atomic carbon incorporated interstitially just below the (110)-oriented W surface, 1.8 C atoms/nm², lowest-energy site within 2.15 Å below the surface; r2SCAN+rVV10 on rescaled rev-vdW-DF2 geometries (remark: the same calculation in rev-vdW-DF2 missed its lab check on pure metals); absorption energy (C taken from gaseous CH4 minus 2 H2, negative if exothermic): 2.32 eV; energy relative to C on the surface: 1.40 eV